First-principles data

r2SCAN gives Ti₄B₂N (space group R3̄m) a density of 4.64 g/cm³, an energy above competing phases of 78 meV/atom, a cohesive energy of 6.19 eV/atom and a states at Fermi level of 0.79 per eV per atom.
r2SCAN predicts that Li₂TaO₃ (space group P1̄) has a density of 7.13 g/cm³, an energy above competing phases of 64 meV/atom and a cohesive energy of 5.88 eV/atom.
r2SCAN predicts that LuVGe (space group I4/mmm) has a density of 8.58 g/cm³, an energy above competing phases of 6 meV/atom, a cohesive energy of 4.97 eV/atom and a states at Fermi level of 0.38 per eV per atom.
r²SCAN+U gives TiIrF₅ (space group Cm) a density of 4.53 g/cm³.
r²SCAN+U gives CoPdTiO₆ (space group P2/c) a density of 5.54 g/cm³.
r2SCAN predicts that Cs4BaAu6 (space group R-3c) has a density of 6.72 g/cm³, an energy above competing phases of 116 meV/atom and a cohesive energy of 2.67 eV/atom.
r2SCAN predicts that Cu₂TaO₄ (space group Ccc2) has a density of 7.70 g/cm³, an energy above competing phases of 106 meV/atom and a cohesive energy of 5.64 eV/atom.
r²SCAN+rVV10 predicts that TiRu₂O₇ (space group P2₁2₁2) has a density of 5.78 g/cm³, an energy above competing phases of 3 meV/atom, a cohesive energy of 5.59 eV/atom and a states at Fermi level of 0.06 per eV per atom.
r2SCAN gives Mn₂Ir₅AlB₂ (space group P4/mbm) a density of 14.68 g/cm³, an energy above competing phases of -52 meV/atom, a cohesive energy of 6.38 eV/atom and a states at Fermi level of 0.25 per eV per atom.
r²SCAN+U predicts that V₃BrF₇ (space group P4₂/mmc) has a density of 3.56 g/cm³ and an energy above competing phases of 87 meV/atom.
r²SCAN+rVV10 predicts that GaC₃N₅ (space group Pm) has a density of 2.35 g/cm³, an energy above competing phases of 93 meV/atom, a cohesive energy of 5.66 eV/atom and a states at Fermi level of 0.05 per eV per atom.
r²SCAN+rVV10 gives FeTe₄ (space group P2₁/c) a density of 7.20 g/cm³, an energy above competing phases of 48 meV/atom, a cohesive energy of 3.00 eV/atom and a states at Fermi level of 0.21 per eV per atom.
r²SCAN+rVV10 predicts that β-Sn (spin polarization neglected) has a density of 7.27 g/cm³, a cohesive energy of 3.39 eV/atom and a states at Fermi level of 0.429 per eV per atom. Experimentally, Sn (I41/amd) has a cohesive energy of 302.1 kJ/mol (enthalpy of atomization at 298 K). Experimentally, Sn (body-centred tetragonal, I41/amd) has a density of 7.28 g/cm³.
r2SCAN predicts that BaTi₂PdAs₄ (space group P1̄) has a density of 6.16 g/cm³, an energy above competing phases of 39 meV/atom, a cohesive energy of 4.33 eV/atom and a states at Fermi level of 0.35 per eV per atom.
r²SCAN+rVV10 predicts that Sb₂SiS₅ (space group P1̄) has a density of 3.42 g/cm³ and a cohesive energy of 3.70 eV/atom.
r²SCAN+rVV10 gives AgInPo₂ (space group I4̄2d) a density of 7.26 g/cm³, an energy above competing phases of 42 meV/atom, a cohesive energy of 2.81 eV/atom and a states at Fermi level of 0.00 per eV per atom.
r²SCAN+U gives Ni₂MoO₆ (space group C222) a density of 4.06 g/cm³ and an energy above competing phases of 82 meV/atom.
r2SCAN predicts that CaPtGa2O5 (space group Pccn) has a density of 6.96 g/cm³, an energy above competing phases of 77 meV/atom and a cohesive energy of 5.03 eV/atom.
r²SCAN+rVV10 gives ScAlZrSe₅ (space group P3m1) a density of 4.63 g/cm³, an energy above competing phases of 26 meV/atom and a cohesive energy of 4.93 eV/atom.
r2SCAN predicts that Ti₆Ge (space group P6̄m2) has a density of 5.16 g/cm³, an energy above competing phases of 52 meV/atom, a cohesive energy of 4.80 eV/atom and a states at Fermi level of 0.44 per eV per atom.
r2SCAN predicts that YScO2 (space group R-3m) has a density of 5.52 g/cm³, an energy above competing phases of 160 meV/atom, a cohesive energy of 6.52 eV/atom and a states at Fermi level of 0.23 per eV per atom.
r2SCAN gives ZrRh₂Pt (space group P4/mmm) a density of 13.20 g/cm³, an energy above competing phases of -10 meV/atom, a cohesive energy of 6.47 eV/atom and a states at Fermi level of 0.62 per eV per atom.
r2SCAN predicts that Gd4O5 (space group P-3m1) has a density of 8.34 g/cm³, an energy above competing phases of 38 meV/atom, a cohesive energy of 6.77 eV/atom and a states at Fermi level of 0.05 per eV per atom.
r²SCAN+rVV10 gives ordered CuSe₀.₂S₀.₈ (space group P1̄) a density of 5.08 g/cm³, an energy above competing phases of 6 meV/atom, a cohesive energy of 3.83 eV/atom and a states at Fermi level of 0.55 per eV per atom.
rev-vdW-DF2 gives SnGeS3 (space group C2/m) a density of 3.40 g/cm³ and an energy above competing phases of 71 meV/atom. In experiments on SnGeS3 (monoclinic, P21/c), the density is 3.879 g/cm³ (calculated from X-ray cell).
r2SCAN gives ZrFeSn₂ (space group P4̄m2) a density of 7.88 g/cm³, an energy above competing phases of 43 meV/atom, a cohesive energy of 4.50 eV/atom and a states at Fermi level of 0.47 per eV per atom.
r²SCAN+rVV10 gives Ag₂TeO₂ (space group P2₁) a density of 7.87 g/cm³, an energy above competing phases of 54 meV/atom, a cohesive energy of 3.53 eV/atom and a states at Fermi level of 0.13 per eV per atom.
r²SCAN+U gives Cu₂ZnMn(AsO₄)₂ (space group Pmma) a density of 5.46 g/cm³ and an energy above competing phases of 35 meV/atom.
r2SCAN predicts that Ca2Pd2O5 (space group P42/m) has a density of 5.32 g/cm³, an energy above competing phases of 143 meV/atom, a cohesive energy of 4.63 eV/atom and a states at Fermi level of 0.27 per eV per atom.
r²SCAN+U gives CdMn₂UO₆ (space group Ibca) a density of 6.90 g/cm³ and an energy above competing phases of 34 meV/atom.
r2SCAN gives BiScTe₃ (space group P2₁/m) a density of 6.07 g/cm³, an energy above competing phases of 7 meV/atom and a cohesive energy of 3.47 eV/atom.
r2SCAN gives CsICl₂ (space group R3̄m) a density of 3.79 g/cm³, an energy above competing phases of -41 meV/atom and a cohesive energy of 2.45 eV/atom. Experimentally, CsICl2 (R-3m) has a density of 3.86 g/cm³.